First-principles data

Sn5SiN8 (Pm) / DFT-LDA (remark: doubtful: it includes the strain energy of another functional's geometry) / mixing enthalpy with respect to P63/m Si3N4 and P63/m Sn3N4 68.68 meV atom⁻¹